Simulation summary

When Hg substituting for Zn (site 3 of 4) in Zn4S3Se [R3m] (1 in 16) is calculated with DFT (PBEsol), the energy of substitution is 1.36 eV.
When trigonal Mg₆PtAg₂ [P-3m1, no. 164] is calculated with DFT (PBEsol) (remark: without LO-TO splitting), the highest Γ-point phonon frequency is 290 cm^-1.